Task: estimate the r2SCAN+rVV10 result for polar orthorhombic (Pca21) HfO₂ with Y on 6.25% of the cation sites and compensating vacancies on 1.56% of the O sites (epitaxial constraint: polar phase (111), biaxial strain +1%, orientation of lowest energy for this phase, 1 SQS, Hf₃₀Y₂O₆₃) (remark: not checked against measurements).
Answer: energy difference from the polar Pca2_1 film, E − E_film(Pca2_1) 0.0 meV per formula unit

Task: estimate the harmonic transition-state theory on optB88-vdW//rev-vdW-DF2 result for the reaction Ru(CH2CHCHCH2)(PhEt)* → Ru(PhEt)* + CH2CHCHCH2* on Ru(0001) precovered with 0.6 PhEt per nm² (1.59 nm² cell, PhEt: ethylbenzene) (remark: the same calculation in rev-vdW-DF2 missed its lab check on clean surfaces' barriers; a bond is so stretched that an adsorbate may be little more than its pieces; the barrier may be far too high, as the path may not begin at the reactant's lowest pose; DFT didn't follow the whole path; may be too fast, as any rise to the separated fragments isn't counted).
Answer: log10(k_f/s⁻¹) at 200 °C 4.9, log10(k_f/s⁻¹) at 300 °C 6.4 and log10(k_f/s⁻¹) at 400 °C 7.4

Q: What does LAK on r2SCAN geometries give for an O atom (bonded to 3 Ga at 1.83 to 1.94 Å) in amorphous In-Ga oxide (In:Ga = 1:5) (defect-free, quenched sample 8) (remark: such values missed their lab check; a learned potential made the glass)?
A: The ¹⁷O quadrupolar coupling constant C_Q is 4.19 MHz.

Task: estimate the HSE06 on r2SCAN geometries result for an O atom (neighbours Ga at 1.90 Å (which has 3 O), Zn at 1.99 Å (4 O), Ga at 2.14 Å (5 O), Zn at 2.15 Å (4 O); 5.56 Å from the defect) at an O vacancy holding one H (charge 0; as H on metal; the missing O was bonded to 2 Ga and 1 Zn; nearest metals Ga at 1.8 Å, Ga at 1.8 Å, Zn at 2.2 Å, Ga at 3.0 Å and Zn at 3.1 Å) in non-crystalline Ga-Zn oxide of metal composition Ga:Zn = 2:1 (remark: a learned potential made the glass; this form is never the stable one in HSE06).
Answer: s-orbital spin population in the atom's PAW sphere 0.006 electrons and p-electron spin moment of the atom within its PAW sphere 0.048 electrons

Task: estimate the r2SCAN result for a hafnium–tantalum defect pair (Hf_Zr–Ta_Zr) in monoclinic ZrO₂ in P2₁/c, #14 (charge state +1) (remark: such values missed their lab check).
Answer: initial-state chemical shift of the oxygen 1s binding energy for one atom 1.2 Å from the centre of the defect, referenced to the perfect lattice 0.41 eV, initial-state chemical shift of the oxygen 1s binding energy for one atom 1.3 Å from the centre of the defect, referenced to the perfect lattice 0.44 eV, initial-state chemical shift of the oxygen 1s binding energy for one atom 2.5 Å from the centre of the defect, referenced to the perfect lattice 0.68 eV, initial-state O 1s core-level binding-energy shift relative to the perfect crystal (single atom 2.7 Å from the defect center, lower value of the 2 inequivalent sites at that distance) 0.16 eV, initial-state chemical shift of the oxygen 1s binding energy, referenced to the perfect lattice, for the atom with the higher value of 2 distinct kinds lying 2.7 Å from the centre of the defect 0.25 eV and initial-state chemical shift of the oxygen 1s binding energy for one atom 2.9 Å from the centre of the defect, referenced to the perfect lattice 0.14 eV

Q: What does r2SCAN-D4/SMD//B3LYP-D4 with 12 explicit outer waters give for the loss of H⁺ and H₂O from [Fe(C₄H₅O₆)(H₂O)₄]⁺ to give [Fe(C₄H₄O₆)(H₂O)₃] in water (ligand, in any protonation state: L-tartrate) (remark: the same calculation in ωB97M-V/SMD missed its lab check; the method's mean absolute error on like measurements is 2.6 log units)?
A: The pKa (25 °C) is -0.1.

Task: estimate the r2SCAN+rVV10 result for the band of the antisymmetric Si-C stretch of CH3 bonded to Si (mixed with the rock of CH3 bonded to Si; 2 modes per cell) at the reacting site after the step O-H* + SiMe3(NMe2) → O-SiMe3* + HNMe2 on hydroxylated m-HfO₂(001) (7.6 μ-OH per nm²) (1.1 nm² supercell) (remark: not checked against measurements; the product may have lower forms).
Answer: per-cell infrared absorption intensity for light polarized normal to the surface 0.4 km/mol

Task: estimate the PBEsol result for the 8-formula-unit CaTiO₃ perovskite supercell with 1 Na substituted for Ca and 1 F for O (minimum-energy configuration among those sampled, fully optimized, Pm symmetry, a ≤ b ≤ c in pseudocubic notation, monodomain, clamped-cell response at 0 K) (remark: the same calculation in r2SCAN+rVV10 missed its lab check; the perovskite cell's tilts and polarity may come from its cation order; functionals disagree over twofold along one direction; the cell is polar, so this may be a frozen ferroelectric's response; r2SCAN+rVV10 overestimates undoped CaTiO3's permittivity).
Answer: minimum principal static relative permittivity 63.0, middle eigenvalue of ε_static 231 and static dielectric constant ε_s (largest principal component) 337

Task: estimate the ωB97X-D3(BJ) result for gaseous Y(NH2)(NMe2)2⁺ (doublet, cation of: amidobis(dimethylamido)yttrium).
Answer: minimum Y–N distance between central atom and ligand 2.068 Å, maximum Y–N distance (central atom to ligand) 2.397 Å, smallest nitrogen–yttrium–nitrogen angle 100 deg and largest N–Y–N bond angle 114 deg

Task: estimate the r2SCAN on r2SCAN+rVV10 geometries result for an N atom (in Cl3H2NTa; bonded to 2 H and Ta) of the adsorbed product of the step O-TaCl4* + NH3 → O-TaCl3(NH2)* + HCl (earlier: TaCl5 binds at O-H and loses Cl as HCl) on hydroxylated α-cristobalite SiO₂(101) (single silanols, 4.9 OH/nm²) (coverage 0.61 × 10¹⁴ cm⁻²) (remark: the product may have lower forms).
Answer: Bader effective charge of nitrogen in the ground state -1.31 e, net Bader charge of the core-ionized nitrogen atom, core-hole charge included -1.25 e and change in adsorbate Bader electron population from the ground state to the core-hole state (overestimates electron transfer) 0.16

Task: estimate the PBEsol on HSE06 geometries result for a substitutional chromium impurity at the hafnium site (Cr_Hf) in ordered Hf₀.₅Zr₀.₅O₂ in Pc, #7 (polar orthorhombic phase, Hf and Zr in alternate (001) planes, charge 0, spin 1, about C1 symmetry, nucleus: Hf with 7 O at 2.03 to 2.40 Å, 3.48 Å from the atom with the most spin) (remark: hardly checked against measurements for such a metal; the isotropic part lacks core polarization).
Answer: ¹⁷⁷Hf Fermi contact hyperfine interaction 1.42 MHz and ¹⁷⁷Hf anisotropic hyperfine parameter b (A∥ = a + 2b) 0.14 MHz

Q: What does r2SCAN give for vacancy-mediated germanium diffusion in ZrB₂ in P6/mmm, #191 (substituting for Zr, as a complex with a vacant Zr site) (remark: not checked against measurements; may not be converged with the cell's size)?
A: The E_b(solute–vacancy), with E_b > 0 for attraction is 0.90 eV.

Task: estimate the r2SCAN molecular dynamics result for one impact of a neutral 5 eV H atom on bare MgO(100) (incident along the normal, on a line that passes 1.09 Å from O at the top and 1.11 Å from Mg at the top, slab at 0 K, at the moment of the greatest force on the projectile) (remark: one trajectory, not a mean).
Answer: force on the incident particle 16.5 eV/Å, projectile–O nearest-neighbor distance 0.78 Å and projectile depth coordinate measured from the host's highest atom (positive into the solid) -0.12 Å

Q: What does r2SCAN-D4//ωB97X-D3(BJ) give for gaseous Cu(acac)(py) (name: (acetylacetonato)(pyridine)copper) (remark: not checked against measurements; the double hybrid and the other functionals disagree)?
A: The IE_v is 6.39 eV and the IP_ad is 6.03 eV.

Task: estimate the HSE06 on r2SCAN geometries result for a Zn atom (bonded to 4 O; 3.42 Å from the defect) at interstitial H (charge -1; as H on metal; nearest metals Zn at 1.6 Å, Zn at 1.9 Å, In at 2.2 Å, Zn at 3.0 Å and In at 3.4 Å) in non-crystalline In-Zn oxide of metal composition In:Zn = 1:2 (remark: such values missed their lab check; a learned potential made the glass; usually not the lowest form at this charge).
Answer: QCC C_Q for Zn-67 18.2 MHz

Task: estimate the r2SCAN result for interstitial C at the coincidence interface of C54 TiSi2(001) with bcc Ta(110) (one solute atom per 1.18 nm², matched at 6:15 surface cells, rotated by 10.7°, Ta strained by 1.6% and 0.2%, with a the shortest axis and c the longest) (remark: this method missed its lab check; an idealized interface, with no sites tried inside the Ta; on the faces it's nearly two separate defects; the conductor would break within itself first).
Answer: Rice-Wang embrittlement energy per solute atom, signed negative for embrittlers and positive for cohesion enhancers, solute ending up on the TiSi₂ fracture surface 0.82 eV and ΔW_sep/A, solute on the TiSi₂ fracture surface 0.11 J/m^2

Q: What does LAK on r2SCAN geometries give for an In atom (bonded to 5 O; to 6 O without the defect; 3.21 Å from the defect) at interstitial H (charge +1; as a hydroxyl; nearest metals Zn at 2.4 Å, Zn at 2.4 Å, Zn at 2.5 Å, In at 2.7 Å and Zn at 2.8 Å) in amorphous oxide with a metal composition of In:Ga:Zn = 1:1:2 (remark: such values missed their lab check, which had only other elements; a learned potential made the glass; includes a lasting rearrangement of the glass)?
A: The ¹¹⁵In nuclear quadrupole coupling constant (C_Q) is 131 MHz.

Q: What does LAK on r2SCAN geometries give for an O atom (bonded to 1 In and 2 Ga; 2.96 Å from the defect) at an O vacancy holding one H (charge -1; as H on metal; the missing O was bonded to 1 In and 3 Zn; nearest metals In at 1.6 Å, Zn at 2.0 Å, Zn at 2.0 Å, Zn at 2.2 Å and Zn at 3.1 Å) in amorphous oxide with a metal composition of In:Ga:Zn = 2:1:3 (remark: such values missed their lab check; a learned potential made the glass; it may ionize in a larger cell; metals trap two of the electrons, and in HSE06 such forms are almost never as stable as charge +1)?
A: The ¹⁷O quadrupolar coupling constant C_Q is 4.14 MHz.

Q: What does LAK on r2SCAN geometries give for an O atom (neighbours Zn at 1.87 Å (which has 3 O), In at 2.15 Å (5 O), In at 2.20 Å (6 O); 2.97 Å from the defect) at an O vacancy with one H 3.0 Å away (charge 0; as H on metal; the missing O was bonded to 2 Ga and 1 Zn; the metals nearest to the vacant site are Zn at 2.1 Å, In at 2.1 Å, In at 2.5 Å, Ga at 3.2 Å and Ga at 3.6 Å) in amorphous In-Ga-Zn oxide (In:Ga:Zn = 2:3:1) (remark: not checked against measurements; a learned potential made the glass; this form is never the stable one in HSE06)?
A: The ¹⁷O isotropic hyperfine coupling constant is -94.0 MHz, the ¹⁷O HFC tensor principal value of least magnitude is -76.0 MHz, the principal ¹⁷O HFCC (middle in magnitude) is -77.0 MHz and the principal ¹⁷O hyperfine coupling constant of largest magnitude is -128 MHz.

Task: estimate the LAK on r2SCAN geometries result for cubic In₂O₃ (space group Ia-3) in which Mn replaces 3.12% of the In atoms (9.5×10²⁰ cm⁻³) (dopants: neutral and periodic, site neighbors: 6 O, lattice: undoped r2SCAN, site symmetry: 2, SOC: off) (remark: not checked against measurements; another form is close in energy, and other methods may prefer it).
Answer: M_rms·V_cell for dopant scattering of electrons (q = 0.62 Å⁻¹, states 1.21 eV from E_c) 43 eV Å³

Q: What does one-shot HSE06 on r2SCAN+rVV10 orbitals and geometries give for an unsupported orthorhombic SnO₂(100) film (α-PbO₂ type, Pbcn, 2 cation layers) (orientation given in the axes of a 4.7 × 5.7 × 5.2 Å cell, both faces clean) (remark: not checked against measurements; the k-mesh can miss a band edge)?
A: The E_ea relative to the bulk conduction-band edge (mean of both sides) is 6.45 eV.

Q: What does B3LYP-D4/C-PCM give for the cleavage of the Hf–O bond by aqueous OH⁻ in the Hf(OH)₃-OHf(OH)₃ cluster model of HfO₂ (hydrolysis reaction, 4 additional explicit waters, etchant concentration 1 mol/L) (remark: this method missed its lab check; the metal has fewer neighbors than in many solids, so may react far more easily than its film; the metal may hold too few waters; ωB97M-V's barriers on metals are below measured ones; forms with a further bridge, which can be much lower, were left out)?
A: The Gibbs free energy at 25 °C of the upper point relative to the lower point (points taken from the ωB97M-V barrier) is 60.0 kJ mol⁻¹.

Task: estimate the HSE06 result for an oxygen–sulfur defect pair (O_P–S_P) in zincblende InP (charge +1, spin 1/2, about Cs symmetry, nucleus: P with 4 In at 2.55 to 2.58 Å, 2.58 Å from the atom with the most spin, mean of 2 alike) (remark: this charge is never the stable one; the isotropic part lacks core polarization).
Answer: weakest principal phosphorus-31 hyperfine coupling 102 MHz, middle principal phosphorus-31 HFC value by magnitude 104 MHz and ³¹P principal hyperfine coupling constant (largest in magnitude) 145 MHz

Q: What does TASK give for interstitial-type H defect near the boundary of non-crystalline La₂O₃ on non-crystalline SiO₂ (a-La₂O₃ side, 5.5 Å from interface 1, nearest neighbors 1 La and 1 O (q = +2), 4 La (q = -1)) (remark: one site in one model; includes a wider rearrangement of the stack; the H stays a proton, with its electrons on the stack's own atoms; not converged with the cell's size; its depth differs with its charge; the same calculation in HSE06 missed its lab check)?
A: The effective correlation energy U for defect charge q = +1 is 4.15 eV and the effective correlation energy U for defect charge q = 0 is -2.66 eV.

Q: What does B2GP-PLYP-D3(BJ)//ωB97X-D3(BJ) give for the gas-phase dissociative ionization e⁻ + Cu(acac)(thf) → Cu(acac)⁺ + THF + 2 e⁻ (acac: acetylacetonato, thf: tetrahydrofuran) (remark: not checked against measurements; the double hybrid and the other functionals disagree)?
A: The thermodynamic energy threshold E_thr at 0 K is 9.36 eV.

Task: estimate the r2SCAN result for P on N's site next to interstitial F in wurtzite GaN in P63mc (charge -1, Cs symmetry, local vibrational mode: the 8th highest of 9, in a phonon gap) (remark: the structure may be metastable in r2SCAN).
Answer: KE(defect F)/KE(mode) 0.61, fraction of the mode's kinetic energy on a Ga atom 1.95 Å from the defect's F atom (larger fraction of 2 such atoms) 0.06, kinetic energy distribution (KED) fraction for one phosphorus atom 2.37 Å from the defect's fluorine 0.06, fraction of the mode's kinetic energy on a Ga atom 1.95 Å from the defect's F atom (smaller fraction of 2 such atoms) 0.06, normalized kinetic energy distribution (KED) weight in the mode for a neighboring N atom 2.40 Å away from the defect's F 0.05 and vibration angle of the defect's F atom with respect to the c-axis 49 deg

Q: What does HSE06+D3(BJ)//r2SCAN+rVV10 give for a single Rh adatom on one-layer WS₂ (remark: the same calculation in r2SCAN+rVV10 missed its lab check on metal adatoms)?
A: The adatom adsorption energy, E_ads = E(slab+atom) − E(slab) − E(atom) is -2.467 eV.

Task: estimate the PBEsol result for diffusion of the pair of substitutional Cl and a vacancy on Ti sites along the (011) twin boundary in C54 TiSi2 (a < b < c) (remark: not checked against measurements; the defect's lowest form includes an antisite, and might come apart).
Answer: ΔE_m ([01-1]) 3.18 eV

Q: What does harmonic transition-state theory on RPBE//rev-vdW-DF2 give for the reaction Rh(C2H4)2(Cp)* → Rh(C2H4)2* + (Cp)* on Rh(111) precovered with 1.9 (Cp) per nm² (1.57 nm² surface supercell) (remark: any barrier to entering the layer is left out; only an estimate, as no saddle converged; may be too fast, as any rise to the separated fragments isn't counted)?
A: The log10 of the probability of reaction per impinging gas molecule at 300 °C, provided the layer does not block it is -19.9.

Task: estimate the r2SCAN+rVV10 result for WF6 adsorbed on zinc-blende ZnS(110), with one H2S for each top Zn, a third of them split into SH and H (coverage 0.82 per nm², intact).
Answer: total Bader charge summed over the adsorbate atoms, net of nuclear charge -0.05 e and ΔE_vac on adsorption -0.07 eV

Q: What does binary-encounter-Bethe (BEB) theory on G0W0 levels//ωB97X-D3(BJ) give for gaseous IrCp(vtms) (name: (cyclopentadienyl)(vinyltrimethylsilane)iridium) (remark: not checked against measurements)?
A: The total electron-impact ionization cross section Q_ion(50 eV) is 39.2 Å², the total electron-impact ionization cross section Q_ion(70 eV) is 40.5 Å², the total electron-impact ionization cross section Q_ion(100 eV) is 38.7 Å², the total electron-impact ionization cross section Q_ion(200 eV) is 30.0 Å², the total electron-impact ionization cross section Q_ion(500 eV) is 17.3 Å² and the total electron-impact ionization cross section Q_ion(1000 eV) is 10.4 Å².

Q: What does LC-ωPBE-D3(BJ)/SMD//B3LYP-D4 give for Ge silicate Ge-O scission by HF₂⁻ (GeF₃-OSi(OH)₃ cluster, aqueous phase) (plus 3 explicit H2O, etchant conc. 1 M, proceeding associatively) (remark: this method missed its lab check; no saddle was found, so a constrained structure stands in for it)?
A: The G(TS1) − G(separated reactants) for Ge–F bond formation with H transfer at 25 °C is 10.2 kJ mol⁻¹.